Within LAK on r2SCAN geometries, an In atom (bonded to 5 O; 2.68 Å from the defect) at an O vacancy holding two H (charge +2; as one H on metal and a hydroxyl; the missing O was bonded to 3 In; nearest metals In at 2.0 Å, In at 2.1 Å, In at 2.3 Å, Zn at 3.1 Å and In at 3.2 Å) in InGaZnO4 in the amorphous state (remark: such values missed their lab check, which had only other elements; a learned potential made the glass) is found to have a C_Q (e²qQ/h) of ¹¹⁵In of -176 MHz.